formula	symmetry	case	theory	remark	result
single Cu adatom at a square-microfacet (A-type) step on the Pd(111) surface	-	-	PBEsol	the same calculation in r2SCAN+rVV10 missed its lab check on barriers	E_d on the upper terrace (hop mechanism) 0.126 eV; hopping activation energy along the base of the step 0.497 eV; hopping barrier for interlayer transport down the step, measured from the upper-edge site 0.523 eV; excess energy of the hop-down transition state over the terrace-hop transition state 0.402 eV; exchange barrier for interlayer transport down the step, measured from the upper-edge site 0.491 eV; Ehrlich–Schwöbel barrier via atomic exchange (saddle-point energy at the step minus that on the terrace) 0.370 eV
HfO2	Pca21	F on O's site next to a vacancy of O, charge 0, spin 1/2, on the O site with 3 Hf at a mean 2.10 Å and the O site with 4 Hf at a mean 2.18 Å, about C1 symmetry, nucleus: Hf with 5 O at 2.05 to 2.33 Å and 1 F at 2.33 Å, with the most spin	PBEsol on HSE06 geometries	hardly checked against measurements for such a metal; the electron may be partly the host's own; the orbital term is left out, and may be large; the isotropic part lacks core polarization	¹⁷⁷Hf Fermi contact hyperfine interaction 0.04 MHz; dipolar ¹⁷⁷Hf hyperfine coupling constant T (A∥ = a_iso + 2T) -4.71 MHz
OH-terminated α-Al2O3(0001) with 15.3 bridging OH nm⁻²	-	band of the O-H stretch of OH bonded to two Al (the higher in wavenumber of 2 such; 2 modes per cell) at the reacting site before the step O-H* + RuCp2 → O-Ru(C5H5)* + CpH, 1.4 nm² cell	PBEsol	not checked against measurements; rough, from few k-points	sum of the two in-plane components of the infrared intensity per cell 9.3 km/mol
a-InZnO (In:Zn = 1:2)	-	Zn atom (bonded to 4 O; to 5 O without the defect; 2.20 Å from the defect) at interstitial H (charge -1; as a hydroxyl; nearest metals Zn at 2.2 Å, Zn at 2.2 Å, Zn at 2.6 Å, In at 2.7 Å and In at 2.9 Å)	HSE06 on r2SCAN geometries	such values missed their lab check; a learned potential made the glass; it may ionize in a larger cell; metals trap two of the electrons, and in HSE06 such forms are almost never as stable as charge +1; the sign means little, as η is near 1	⁶⁷Zn quadrupole coupling constant (C_Q) 21.2 MHz
the gas-phase ligand exchange MoH2(O)Cl2 + BH3 → MoH3(O)Cl + BH2Cl	-	-	collision-limit rate theory on CCSD(T)//ωB97X-D3(BJ)	not checked against measurements; no saddle was found, and the real rate may be far lower; the pair may lose H2 instead	log10 of an upper limit on the rate constant (cm³ molecule⁻¹ s⁻¹) at 100 °C in the high-pressure limit -9.2; log10 of an upper limit on the rate constant (cm³ molecule⁻¹ s⁻¹) at 200 °C in the high-pressure limit -9.2; log10 of an upper limit on the rate constant (cm³ molecule⁻¹ s⁻¹) at 300 °C in the high-pressure limit -9.1; log10 of an upper limit on the rate constant (cm³ molecule⁻¹ s⁻¹) at 400 °C in the high-pressure limit -9.1
a-GaZnO (Ga:Zn = 1:5)	-	Zn atom (neighbours O at 1.94, 1.95 and 1.96 Å; nearest metal Zn at 2.51 Å; 2.25 Å from the defect) with the most spin in its sphere at an O vacancy holding one H (charge 0; as H on metal; the missing O was bonded to 5 Zn; nearest metals Zn at 2.0 Å, Zn at 2.2 Å, Zn at 2.2 Å, Zn at 2.4 Å and Zn at 2.5 Å)	HSE06 on r2SCAN geometries	a learned potential made the glass; it may ionize in a larger cell; this form is never the stable one in HSE06	l = 0 component of the spin population in the atom's PAW augmentation sphere 0.078 electrons; p component of the local spin magnetization in the PAW sphere 0.061 electrons; d contribution to the atomic spin moment inside the PAW sphere 0.009 electrons
the reaction CH3CH2OH* → CH3CHOH* + H* on Ru(0001) precovered with 1.9 (MeCp) per nm²	-	1.59 nm² cell	harmonic transition-state theory on RPBE//rev-vdW-DF2	-	log10 of the reverse rate coefficient in s⁻¹ per surface site at 300 °C, for unit coverages of the reacting species 6.4
COOH on EtCp-precovered Ir(111) (1.9 EtCp/nm²)	-	1.61 nm² cell	optB88-vdW//rev-vdW-DF2	the same calculation in rev-vdW-DF2 missed its lab check on clean surfaces	ΔE_f (vs. H2O(g), CH4(g), H2(g)) 0.96 eV
bilayer of H-MoSeTe (Se-Mo-Te from the bottom) on H-MoSeTe (Te-Mo-Se from the bottom) midway between AbA BaB and AbA CbC stacking	-	sites lettered from the bottom, anions in capitals	rev-vdW-DF2	not checked against measurements; sensitive to the choice of valence shells	energy relative to AbA BaB stacking 20.91 meV per unit cell; interlayer spacing d (between the facing atomic planes) 3.219 Å
interstitial carbon in an amorphous HfO2 stack between TiN(001) electrodes	-	in the electrode's outer plane at interface 1, 8.6×10¹³ per cm²	HSE06	one site in one model	Q_Bader(C) -0.76 e
the reaction WOCl4* + Si* → WOCl3* + SiCl* on Si-terminated tetragonal WSi2(112) precovered with 12.1 O per nm²	-	1.24 nm² cell	optB88-vdW//rev-vdW-DF2	this method puts whole depositions too far uphill; the surface itself rearranges; it may split as it lands; the layer rearranges into a higher form than its reference, and a lower one may exist; an adsorbed state may be short-lived; may include a further rebuilding of the surface	surface reaction energy ΔE, each adsorbate in its own cell 1.33 eV
rhombohedral LaAlO3	R-3c	N on O's site, net spin 1 μB at charge +2 and 2 μB at charge +1, in a metastable form at charge +1	HISS	one charge is never the lowest (negative U); this method missed its lab check	ε(+2/+1) − E_v 5.29 eV; E_c − ε(+2/+1) 0.87 eV
hydroxylated α-cristobalite SiO2(101) (single silanols, 4.9 OH/nm²)	-	band of the rock of CH3 bonded to Hf (the higher in wavenumber of 2 such; one mode per cell) at the reacting site after the step O-H* + HfCp2Me2 → O-Hf(C5H5)2Me* + CH4, 1.6 nm² cell	r2SCAN+rVV10	such values missed their lab check in r2SCAN+rVV10; the product may have lower forms	band position (harmonic approximation) 747 cm-1; harmonic wavenumber after deuteration (H → D) 542 cm-1
a-InGaO (In:Ga = 1:5)	-	O atom (bonded to 1 In and 2 Ga; 3.92 Å from the defect) at interstitial H (charge -1; as a hydroxyl; nearest metals Ga at 2.6 Å, Ga at 2.6 Å, Ga at 2.7 Å, Ga at 2.8 Å and Ga at 3.0 Å)	r2SCAN	not checked against measurements; a learned potential made the glass; metals trap two of the electrons, and in HSE06 such forms are almost never as stable as charge +1; includes a lasting rearrangement of the glass; without the cell's charged background, about 0.2 eV higher per unit of positive charge; with the core hole its sign may differ	O 1s BE shift (initial state only) vs. mean O BE of the defect-free film 0.17 eV; initial-state chemical shift of the O 1s XPS binding energy from the same atom's defect-free value 0.22 eV
wurtzite CdS (P63mc) with Ga on 6.25% of the Cd sites (1.2×10²¹ cm⁻³)	-	periodic array of neutral dopants, at the undoped r2SCAN+rVV10 lattice, no spin-orbit coupling	TASK on r2SCAN geometries	the same calculation in HSE06 missed its lab check; the Fermi level is uncertain	Fermi energy E_F above the valence-band maximum (VBM) 3.595 eV; increase in the optical absorption threshold energy 0.901 eV
reaction Al(CH3CH(CH2)CH3)2* → Al(CH3CH(CH2)CH3)* + CH3CH(CH2)CH3* on Al-terminated D023-ZrAl3(110)	-	-	RPBE//rev-vdW-DF2	this method puts whole depositions too far uphill	surface reaction energy ΔE, each adsorbate in its own cell -0.32 eV